{"compound": "SrAg₅In", "system": "thin film exposing the (100) face, ca. 7 Å thick, outermost silver exchanged for lithium", "method": "DFT (PBEsol)", "WF [eV]": 2.85}
{"compound": "ScRh₂Si₂(100) slab", "space_group": "I4/mmm", "system": "slab thickness = 5.9 Å", "method": "MGGAC", "WF [eV]": 4.56}
{"compound": "PdNiSn", "system": "thin film exposing the (010) face, film thickness ~9 Å, plane indexed on the ordered lattice", "method": "HSE06 hybrid DFT", "WF [eV]": 4.55}
{"compound": "HfVGe(100) slab", "space_group": "P4/nmm", "system": "slab thickness = 14.6 Å", "method": "r2SCAN+SOC", "WF [eV]": 4.17}
{"compound": "Sr2Ti2Bi2OF2", "space_group": "I4/mmm", "system": "(100) surface, 8.1 Å film", "method": "r2SCAN meta-GGA", "WF [eV]": 2.35}
{"compound": "Ti₄SiC₂S(112̄0) slab", "space_group": "P6̄m2", "system": "slab thickness = 4.6 Å", "method": "HSEsol", "WF [eV]": 3.67}
{"compound": "LaTiSb₂(100) slab", "space_group": "P4/nmm", "system": "slab thickness = 12.7 Å", "method": "HSE06 hybrid DFT", "WF [eV]": 3.74}
{"compound": "Sc₂ZrO(100) slab", "space_group": "Cmmm", "system": "slab thickness = 4.8 Å", "method": "HSE06 hybrid DFT", "WF [eV]": 3.44}